First-principles data

Task: estimate the HSE06 on r2SCAN geometries result for a Ga atom (bonded to 6 O at 1.92 to 2.23 Å) in InGaZnO4 with an amorphous structure (undefected host, quenched structure no. 6) (remark: such values missed their lab check; a learned potential made the glass).
Answer: quadrupole interaction constant C_Q of the ⁷¹Ga nucleus 12.1 MHz